Relaxed structures from a DFT study of the reaction GeH3Cl(g) → GeH3* + Cl* (dissociative adsorption) at two bonded surface atoms (bare Ge and bare Ge) on otherwise H-covered Ge(110)

They can include metastable forms and reference structures, such as a clean host or a free molecule. Learned potentials proposed many of the starting structures, and made any amorphous part.

A slab (ClGe61H25), relaxed in r2SCAN+rVV10 with the first 24 atoms held:
87
Lattice="12.0007 0 0 0 11.3144 0 0 0 27.5" pbc="T T F"
H 0 0.889 6
H 4 0.889 6
H 8.001 0.889 6
H 2 3.354 6
H 6 3.354 6
H 10.001 3.354 6
H 0 6.546 6
H 4 6.546 6
H 8.001 6.546 6
H 2 9.011 6
H 6 9.011 6
H 10.001 9.011 6
Ge 0 0 7.257
Ge 4 0 7.257
Ge 8.001 0 7.257
Ge 2 4.243 7.257
Ge 6 4.243 7.257
Ge 10.001 4.243 7.257
Ge 0 5.657 7.257
Ge 4 5.657 7.257
Ge 8.001 5.657 7.257
Ge 2 9.9 7.257
Ge 6 9.9 7.257
Ge 10.001 9.9 7.257
Ge 4.006 1.414 9.235
Ge 7.994 1.411 9.242
Ge 11.997 1.414 9.236
Ge 2 2.816 9.223
Ge 6 2.833 9.238
Ge 9.997 2.827 9.238
Ge 0.001 7.08 9.23
Ge 4.003 7.073 9.244
Ge 8.002 7.074 9.236
Ge 2.004 8.486 9.237
Ge 6.002 8.485 9.237
Ge 10 8.489 9.238
Ge 0.008 0.004 11.232
Ge 7.991 0 11.242
Ge 5.997 4.248 11.229
Ge 2.008 4.263 11.191
Ge 9.997 4.251 11.224
Ge 7.996 5.665 11.23
Ge 11.999 5.667 11.221
Ge 2.008 9.9 11.231
Ge 5.995 9.877 11.245
Ge 10 9.909 11.229
Ge 4.009 11.31 11.225
Ge 4.005 5.676 11.256
Ge 4.035 1.425 13.206
Ge 7.992 1.432 13.228
Ge 11.997 1.433 13.222
Ge 2.024 2.82 13.183
Ge 10 2.841 13.218
Ge 6.008 2.872 13.243
Ge 7.995 7.061 13.236
Ge 11.997 7.101 13.202
Ge 5.971 8.447 13.242
Ge 2.014 8.49 13.228
Ge 9.979 8.492 13.217
Ge 3.959 6.996 13.33
Ge 2.207 4.58 14.86
Ge 5.925 4.327 15.202
Ge 10.021 4.261 15.193
Ge 0.032 5.639 15.173
Ge 7.999 5.622 15.202
Ge 1.995 9.932 15.198
Ge 6.003 9.908 15.194
Ge 9.992 9.922 15.187
Ge 4.008 11.303 15.174
Ge 7.994 11.309 15.193
Ge 11.99 11.309 15.186
Ge 4.075 5.947 15.653
H 2.078 2.911 16.263
H 4.036 0.899 16.428
H 11.957 0.893 16.44
H 6.042 3.368 16.412
H 10.055 3.363 16.442
H 8.034 6.545 16.437
H 0.095 6.55 16.412
H 10.009 9.032 16.444
H 7.988 0.875 16.458
H 1.999 9.049 16.46
H 5.992 9.044 16.469
Ge 2.269 2.712 17.792
H 1.979 1.276 18.19
H 3.627 3.243 18.213
Cl 0.756 3.956 18.683

A slab (ClGe61H25), relaxed in r2SCAN+rVV10 with the first 24 atoms held:
87
Lattice="12.0007 0 0 0 11.3144 0 0 0 27.5" pbc="T T F"
H 0 0.889 6
H 4 0.889 6
H 8.001 0.889 6
H 2 3.354 6
H 6 3.354 6
H 10.001 3.354 6
H 0 6.546 6
H 4 6.546 6
H 8.001 6.546 6
H 2 9.011 6
H 6 9.011 6
H 10.001 9.011 6
Ge 0 0 7.257
Ge 4 0 7.257
Ge 8.001 0 7.257
Ge 2 4.243 7.257
Ge 6 4.243 7.257
Ge 10.001 4.243 7.257
Ge 0 5.657 7.257
Ge 4 5.657 7.257
Ge 8.001 5.657 7.257
Ge 2 9.9 7.257
Ge 6 9.9 7.257
Ge 10.001 9.9 7.257
Ge 4.007 1.413 9.235
Ge 7.992 1.411 9.242
Ge 11.997 1.413 9.236
Ge 2 2.816 9.224
Ge 6 2.834 9.239
Ge 9.996 2.825 9.237
Ge 0.001 7.079 9.231
Ge 4.003 7.072 9.244
Ge 8.002 7.074 9.237
Ge 2.004 8.485 9.237
Ge 6.002 8.484 9.237
Ge 10 8.489 9.238
Ge 0.01 0.001 11.23
Ge 5.998 4.247 11.232
Ge 2.01 4.261 11.192
Ge 9.998 4.25 11.221
Ge 0 5.666 11.222
Ge 7.997 5.664 11.231
Ge 2.011 9.898 11.232
Ge 5.993 9.87 11.247
Ge 9.998 9.911 11.228
Ge 4.011 11.309 11.225
Ge 7.988 11.313 11.242
Ge 4.005 5.674 11.255
Ge 0.001 1.435 13.215
Ge 4.038 1.42 13.207
Ge 7.991 1.43 13.227
Ge 2.03 2.819 13.186
Ge 10.001 2.835 13.21
Ge 6.007 2.872 13.247
Ge 7.995 7.059 13.239
Ge 11.995 7.11 13.195
Ge 5.968 8.437 13.246
Ge 2.018 8.487 13.23
Ge 9.978 8.496 13.216
Ge 3.953 6.98 13.337
Ge 2.213 4.576 14.869
Ge 5.924 4.317 15.216
Ge 10.024 4.262 15.177
Ge 0.035 5.642 15.153
Ge 7.997 5.616 15.204
Ge 2.008 9.932 15.199
Ge 6.007 9.903 15.194
Ge 9.998 9.926 15.187
Ge 0.001 11.308 15.176
Ge 4.019 11.304 15.18
Ge 7.997 11.307 15.194
Ge 4.075 5.94 15.679
H 1.935 2.983 16.319
H 4.049 0.898 16.427
H 11.973 0.898 16.435
H 6.051 3.354 16.42
H 10.065 3.363 16.43
H 0.088 6.537 16.407
H 8.045 6.538 16.44
H 10.02 9.036 16.445
H 8 0.874 16.458
H 6.003 9.04 16.47
H 1.999 9.054 16.464
Ge 1.672 2.676 17.822
H 2.061 1.248 18.157
H 0.249 3.055 18.196
Cl 3.014 3.989 18.866

A slab (ClGe61H25), relaxed in r2SCAN+rVV10 with the first 24 atoms held:
87
Lattice="12.0007 0 0 0 11.3144 0 0 0 27.5" pbc="T T F"
H 0 0.889 6
H 4 0.889 6
H 8.001 0.889 6
H 2 3.354 6
H 6 3.354 6
H 10.001 3.354 6
H 0 6.546 6
H 4 6.546 6
H 8.001 6.546 6
H 2 9.011 6
H 6 9.011 6
H 10.001 9.011 6
Ge 0 0 7.257
Ge 4 0 7.257
Ge 8.001 0 7.257
Ge 2 4.243 7.257
Ge 6 4.243 7.257
Ge 10.001 4.243 7.257
Ge 0 5.657 7.257
Ge 4 5.657 7.257
Ge 8.001 5.657 7.257
Ge 2 9.9 7.257
Ge 6 9.9 7.257
Ge 10.001 9.9 7.257
Ge 4.005 1.414 9.237
Ge 7.994 1.414 9.239
Ge 11.998 1.414 9.237
Ge 2 2.819 9.232
Ge 5.999 2.832 9.237
Ge 9.998 2.825 9.236
Ge 0.002 7.077 9.231
Ge 4.001 7.071 9.243
Ge 8.001 7.073 9.237
Ge 2.004 8.486 9.236
Ge 6 8.484 9.236
Ge 10 8.488 9.237
Ge 0.009 0.005 11.233
Ge 4.008 -0.001 11.228
Ge 7.99 0.004 11.237
Ge 5.996 4.241 11.23
Ge 9.999 4.245 11.224
Ge 2.007 4.252 11.215
Ge -0.001 5.661 11.22
Ge 7.996 5.657 11.227
Ge 2.008 9.903 11.227
Ge 5.996 9.882 11.239
Ge 9.997 9.914 11.223
Ge 4.004 5.668 11.251
Ge 4.033 1.412 13.224
Ge 7.991 1.426 13.229
Ge 11.996 1.421 13.234
Ge 2.022 2.808 13.217
Ge 10.001 2.831 13.217
Ge 6.004 2.863 13.245
Ge 7.994 7.057 13.227
Ge 11.993 7.115 13.183
Ge 5.976 8.448 13.228
Ge 2.018 8.488 13.216
Ge 9.973 8.493 13.205
Ge 3.97 7.005 13.306
Ge 2.19 4.57 14.903
Ge 0.018 5.661 15.142
Ge 5.918 4.329 15.195
Ge 10.021 4.264 15.181
Ge 7.995 5.621 15.196
Ge 2 9.916 15.191
Ge 6.002 9.893 15.187
Ge 9.989 9.908 15.181
Ge 4.012 11.287 15.191
Ge 7.992 11.295 15.189
Ge 11.991 11.285 15.191
Ge 4.081 5.97 15.605
H 4.036 0.866 16.446
H 6.02 3.383 16.419
H 10.067 3.377 16.442
H 8.034 6.541 16.435
H 0.071 6.551 16.402
H 1.997 9.02 16.446
H 9.994 9.008 16.433
H 7.988 0.863 16.453
H 11.958 0.854 16.453
H 6.01 9.017 16.455
Cl 1.845 2.994 17.153
H 4.192 4.304 18.455
H 2.038 5.668 18.453
Ge 2.695 4.325 18.684
H 2.27 3.652 19.978
